Simulation summary

CaHfSiO5 (space group C2/c) was studied in r2SCAN+D3(BJ)-ATM, where its mean electronic relative permittivity equals 3.342 and its long-wavelength refractive index (mean over directions) equals 1.828.
Within DFT (PBEsol), 6H hexagonal perovskite Ba3SrTa2O9 is found to have a mean electronic relative permittivity of 4.018, a long-wavelength refractive index (mean over directions) of 2.004 and a birefringence (extraordinary less ordinary index) of -0.107.
Within PBEsol+U, Ca3Zn3BiSb2H3 (space group R3) is found to have a mean electronic relative permittivity of 12.84 and a long-wavelength refractive index (mean over directions) of 3.583.
Sc2PbTiO6 (space group R3) (+2.4% biaxial strain in the (0001) plane) was studied in SOGGA, where its mean electronic relative permittivity equals 6.251, its long-wavelength refractive index (mean over directions) equals 2.500 and its birefringence (extraordinary less ordinary index) equals -0.120.
Ba2GaNbO6 (space group Fm-3m) was studied in AK13, where its mean electronic relative permittivity equals 4.641, its long-wavelength refractive index (mean over directions) equals 2.154 and its birefringence (extraordinary less ordinary index) equals 0.000.
Mg2SnGeN4 (space group Pmn2_1) was studied in DFT-LDA, where its mean electronic relative permittivity equals 5.523 and its long-wavelength refractive index (mean over directions) equals 2.350.
CsSrInBr6 (space group P312) (on the lattice of CsSrInCl6) was studied in PBEsol+D3(BJ), where its mean electronic relative permittivity equals 3.148, its long-wavelength refractive index (mean over directions) equals 1.774 and its birefringence (extraordinary less ordinary index) equals -0.063.
NaCuSe (space group Cmcm) (at 8 GPa) was studied in DFT (r2SCAN), where its mean electronic relative permittivity equals 6.870 and its long-wavelength refractive index (mean over directions) equals 2.621.